Simulation summary

crystal  symmetry  system  theory  remark  ΔE_sub [eV]
CuNO3  R-3c  Ag substituting for Cu, 1 in 8  WC  doubtful: it includes the strain energy of another functional's geometry  0.44
stannite-type CdCu2SiTe4  -  manganese atom occupying a copper lattice site, 1 out of 8  HSE  doubtful: it includes the strain energy of another functional's geometry  0.47
intermetallic ScPtGaAl  Cmc21  germanium atom occupying an aluminum lattice site, 1 out of 8  GGA-PBEsol  -  0.16
intermetallic Ni2In3  P-3m1  ruthenium atom occupying an indium lattice site (11-fold site), 1 out of 18  r²SCAN  -  1.67
Sn5Te7 (tin telluride)  P-3m1  bromine atom occupying a tellurium lattice site (site 1 of 4), 1 out of 21  rev-vdW-DF2  doubtful: it includes the strain energy of another functional's geometry  -1.11
Pt5SnSb (platinum tin antimonide)  P4/mmm  bismuth atom occupying an antimony lattice site, 1 out of 4  LAK  doubtful: it includes the strain energy of another functional's geometry  1.41
B5N4P  Imm2  silicon atom occupying a nitrogen lattice site (site 2 of 2), 1 out of 20  BEEF-vdW  doubtful: it includes the strain energy of another functional's geometry  7.17
HfSnPtS6  -  Al substituting for Pt in a sheet, 1 in 4  r²SCAN  -  -0.70
SeS  P212121  arsenic atom occupying a sulfur lattice site (site 2 of 2), 1 out of 16  TM  doubtful: it includes the strain energy of another functional's geometry  0.56
AlGa2B2P5  Cm  tin atom occupying a gallium lattice site (site 2 of 2), 1 out of 10  N12  doubtful: it includes the strain energy of another functional's geometry  1.98
2H β-GaSe  -  niobium atom occupying a selenium lattice site, 1 out of 16  rVV10  -  4.28
alpha-Mg2C3  -  gold atom occupying a magnesium lattice site, 1 out of 12  HSE  doubtful: it includes the strain energy of another functional's geometry  3.68
β-FeSi2  -  beryllium atom occupying a silicon lattice site (site 2 of 2), 1 out of 16  BEEF-vdW  doubtful: it includes the strain energy of another functional's geometry  1.27
intermetallic TaIrCoAl  R3m  cadmium atom occupying an aluminum lattice site, 1 out of 8  HSE  doubtful: it includes the strain energy of another functional's geometry  2.80
wurtzite GaAs  P63mc  Mo substituting for Ga, 1 in 18  HSE  -  3.10
Ti2CO  I41/amd  silicon atom occupying a carbon lattice site, 1 out of 8  OFR2  doubtful: it includes the strain energy of another functional's geometry  4.32
ScGe2BiSe5  P3m1  Li substituting for Ge (site 2 of 2), 1 in 8  DFT-LDA  doubtful: it includes the strain energy of another functional's geometry  -1.57
inverse perovskite InLa3O  -  cadmium atom occupying an indium lattice site, 1 out of 8  r²SCAN+SOC  -  0.84
Cd3Hg2ZnTe6 (cadmium mercury zinc telluride)  P1  bismuth atom occupying a tellurium lattice site (site 6 of 6), 1 out of 18  GAM  doubtful: it includes the strain energy of another functional's geometry  1.84
ordered GaTe0.25S0.75  Cm  phosphorus atom occupying a sulfur lattice site (site 1 of 3), 1 out of 12  PBEsol+D3(BJ)  doubtful: it includes the strain energy of another functional's geometry  1.68
CdGa2O4 (cadmium gallium oxide)  Ama2  fluorine atom occupying an oxygen lattice site (site 1 of 3), 1 out of 24  r²SCAN  -  -0.20
LaB3O6  C2/c  Al substituting for B (3-fold site), 1 in 12  r²SCAN  doubtful: the cell isn't fully relaxed  -0.94
intermetallic RuIr3  I4/mmm  iron atom occupying an iridium lattice site (site 2 of 2), 1 out of 24  r²SCAN  doubtful  -0.01
intermetallic IrPt4Pd3  C2/m  silver atom occupying a palladium lattice site (next to 4 Pd and 8 Pt), 1 out of 12  r²SCAN+D3(BJ)-ATM  doubtful: it includes the strain energy of another functional's geometry  0.13